Simulation summary

formula & space group & case & method & remark & result & measured \\
\hline
NdIr2P2 & P4/nmm & - & r²SCAN & 4f levels left out & calculated E$_{gap}$ 0.00 eV & - \\
tetragonal LiBaPt & P4/nmm, no. 129 & (001) face & r²SCAN & - & E$_{vac}$ − E$_{F}$ 2.19 eV & - \\
tetragonal TiV$_{2}$Ru$_{5}$Ge$_{2}$ & P4/nmm, no. 129 & - & r²SCAN & - & maximum local moment m$_{max}$ 1.14 Bohr magnetons; magnetic polarization J 0.00 T; abs(P(E$_{F}$)) 0.0 %; E(lowest non-FM order) − E(FM) -33 meV per magnetic atom & - \\
AcCuS2 & P21/c & - & r²SCAN & - & volume 23.8 Å³ per atom & - \\
trigonal TaSeS & P3m1, no. 156 & - & rev-vdW-DF2 & - & net magnetic moment μ 0.00 μ_B/atom & - \\
cubic YNiBi & F$\bar{4}$3m, no. 216 & - & a learned potential, which relaxed it where DFT didn't & - & volume after relaxation with a machine-learning potential only 21.94 Å³ per atom; formation energy ΔE$_{f}$ predicted by a machine-learned interatomic potential (MLIP) for its own relaxed structure -0.771 eV atom⁻¹; MLIP E$_{hull}$ (MLIP-relaxed structure) -57 meV/atom & - \\
H in Cu containing 1000 ppm Sc at 136 °C and +1.5 GPa & - & - & VASP (PBEsol) & positive pressure is hydrostatic tension & hopping barrier 0.399 eV; binding energy of the trapping center 0.0586 eV; common logarithm of the apparent diffusivity in square meters per second -11.26 & - \\
Cs3Cd2Cl2F5 & I4/mmm & - & HSE & - & calculated E$_{gap}$ 5.06 eV & - \\
Si: silicon with 3 N added and 1 Si removed, in charge state +1, structure 7645f5 & - & - & our DFT code (PBEsol) & - & energy difference ΔE with respect to the starting configuration -0.46 eV & - \\
cubic YOF & F-43m & - & PBEsol, at the excited state's structure & - & Ce³⁺ 5d level depth below the CBM 0.90 eV & - \\
NaHf2RuAu2 & P4/mmm & - & r²SCAN & - & volume 19.2 Å³ per atom & - \\
trigonal TlTiSbO$_{6}$ & P312, no. 149 & - & r²SCAN & - & volume 12.3 Å³ per atom & - \\
cubic HeZr$_{6}$Al$_{2}$ & Fm$\bar{3}$m, no. 225 & no spin & r²SCAN & - & calculated E$_{gap}$ 0.00 eV & - \\
Sr incorporated in a 4-nanometer Ga$_{17}$In$_{19}$N$_{36}$ film & - & - & VASP (HSE06 on PBE+U geometries) & - & defect level above the VBM 0.8015 eV; log10 of the trap-assisted (SRH) recombination lifetime -9.50 s; IQE at 1000 A/cm² 0.759 % & - \\
Ag(100)|MgO|NiO at −1.5% strain & - & - & PBE+U & - & work function 3.70 eV; E$_{order}$ 69.2 meV; in-plane stress of the film -2.88 N/m; work of separation 0.311 J m⁻² & - \\
tetragonal CaCu$_{2}$O$_{4}$ & I4$_{1}$/amd, no. 141 & face: (0 0 1) & r²SCAN, with faces that PET-OMat relaxed and DFT didn't & - & energy of formation for a particle size of 5 nm, from surface slabs optimised solely by an ML potential -1.361 eV atom⁻¹ & - \\
CuI with 20% CuBr, doped with 10^17.3 cm⁻³ Na, grown at 350 °C with anion share 0.4 & - & - & VASP (PBEsol with hybrid band edges) & - & log10 p (cm^-3) 18.20; compensating charge density (log10 of the value in cm⁻³) 18.69 & - \\
hexagonal Mn$_{2}$RhGe$_{2}$ & P$\bar{6}$m2, no. 187 & - & r²SCAN & - & mass per unit volume 7.31 g/cm³; atomisation energy per atom 4.23 eV atom⁻¹; DOS at the Fermi level 0.31 per eV per atom & - \\
RbNbO3 & R3m & - & the study of doping limits (r²SCAN, against HSE06's band edges) & - & p-type Fermi-level pinning energy above the valence-band maximum 1.19 eV; E$_{CBM}$ − E$_{pin}$ for n-type doping -0.39 eV & - \\
ScVSb & Cmcm & - & r²SCAN+rVV10 & - & mass per unit volume 5.72 g/cm³; atomisation energy per atom 4.64 eV atom⁻¹; DOS at the Fermi level 0.486 per eV per atom & - \\
monoclinic bismuth bromide & C2/m, no. 12 & - & r²SCAN+rVV10 & - & E$_{f}$ -0.81 eV atom⁻¹ & BiBr3 (P21/c): formation enthalpy -276.1 kJ/mol (298 K) \\
monoclinic HfZr$_{2}$ & Cm, no. 8 & (100) face & r²SCAN & - & surface energy σ 1.93 J m⁻² & - \\
cubic ordered Cs$_{0.5}$K$_{0.5}$MgF$_{3}$ & Fm$\bar{3}$m, no. 225 & gap: HSE06, wavelength: 589, thickness: 500 & r²SCAN with independent particles and HSE06's gap & - & polarization-dependent absorption edge shift 0.00 eV; abs. coeff. (589 nm) 0.00 per μm; ion-clamped dielectric constant within the independent-particle approximation (IPA) 2.20; reciprocal dispersive power 104.1 & - \\
Ba2LaN2 & R-3m & - & r²SCAN+rVV10 & - & interlayer slip barrier per unit area 0.07 meV Å⁻² & - \\